DFT results

| formula | symmetry | system | method | remark | result |
|---|---|---|---|---|---|
| I1 Nd1 O1 | P4/nmm, tetragonal | - | r2SCAN+D3(BJ) | - | largest local spin magnetic moment μ_spin 2.674 μB |
| SrAl4 | I4/mmm | neutral Sr vacancy, 25-atom cell, Sr-rich | r²SCAN | doubtful: it includes the strain energy of another functional's geometry | defect formation enthalpy ΔH_f 2.86 eV |
| byströmite (MgSb₂O₆) | - | neutral point defect Va_O (site 2 of 2), periodic cell with 36 atoms | r²SCAN | - | average outward movement of the atoms coordinating the defect site -0.020 Å; largest atomic shift in the host crystal 0.085 Å |
| S5 Se1 W3 | - | neutral point defect Va_W (next to 5 S and 1 Se) in a sheet, periodic cell with 27 atoms | GGA-PBEsol | - | distance between the outermost atomic planes 3.405 Å; average outward movement of the atoms coordinating the defect site -0.021 Å; largest atomic shift in the host crystal 0.373 Å |
| Hf1 Pt1 S2 Se2 | Pm, monoclinic | nanosheet, 1 ML | GLLB-SC | - | reciprocal of the direction-averaged inverse hole effective mass 0.372 m₀ |
| Hf1 N7 Nb1 Ta1 Zr4 | Cm, monoclinic | - | GGA-PBEsol | - | density of states within about 0.4 eV of the Fermi energy 0.336 states/eV per atom |
| Al1 N5 Sc3 Y1 | Cm, monoclinic | neutral point defect Nᵢ, supercell size: 30 atoms, reference: pure elements | GGA-PBEsol | doubtful | defect formation enthalpy ΔH_f 1.70 eV |
| Ta1 Te4 W1 | Cm, monoclinic | nanosheet, 1 ML | r²SCAN | doubtful: it includes the strain energy of another functional's geometry | E_form -0.19 eV/atom |
| AsFeO3 | R3m | Ti substituting for As, 1 in 6 | GGA-PBE | - | mean distance between the dopant and its 3 nearest neighbours 1.854 Å; volume change per atom 5.874 % |
| AlCu | C2/m | (001) surface, 21.6 Å film | EAM (force field) | - | surface energy per unit area 1.53 J m-2 |
| ordered AlSb₀.₅As₀.₅ | P4mm, tetragonal | - | PBE+D3(BJ) | - | mean atomic volume 23.2 A^3/atom |
| Co1 Ge1 Ni1 Si1(010) surface | P2₁/m, monoclinic | film 8.1 angstroms in thickness | GGA-PBE | - | mean nearest-neighbor separation 2.261 Å; separation of the film's two opposite outermost atomic planes 6.576 Å; minimum distance between any two atoms 2.209 Å |